[PBE0@PBE] NaLiGe2Si2N6 in Cm, monoclinic: calculated band gap E_g = 5.46 eV